According to Boltzmann equation in PET-MAD, on a structure that the potential relaxed and DFT didn't, ZnSiP2 [I-42d] (temperature: 300) has a mean lattice thermal conductivity at 300 K by the Boltzmann equation in a learned potential of 25.82 W/(m K), a lattice thermal conductivity in its best direction at 300 K by the Boltzmann equation in a learned potential of 26.43 W/(m K), a lattice thermal conductivity in its worst direction at 300 K by the Boltzmann equation in a learned potential of 24.60 W/(m K), a ratio of the best direction's lattice thermal conductivity to the worst's at 300 K by the Boltzmann equation in a learned potential of 1.07, a mean lattice thermal conductivity with one isotope of each element at 300 K by the Boltzmann equation in a learned potential of 26.82 W/(m K) and a mean width of the phonons, as a share of their frequency, at 300 K by the Boltzmann equation in a learned potential of 0.70 %. At the Boltzmann equation in r2SCAN level, ZnInAlAs2Se [Cm] (temperature: 300) shows a mean lattice thermal conductivity in r2SCAN at 300 K of 10.8 W/(m K), a lattice thermal conductivity in its worst direction at 300 K by the Boltzmann equation in r2SCAN of 9.04 W/(m K), a ratio of the best direction's lattice thermal conductivity to the worst's at 300 K by the Boltzmann equation in r2SCAN of 1.31, a mean width of the phonons, as a share of their frequency, at 300 K by the Boltzmann equation in r2SCAN of 0.97 % and a share of the lattice thermal conductivity that is tunnelling between modes at 300 K by the Boltzmann equation in r2SCAN of 0.53 %.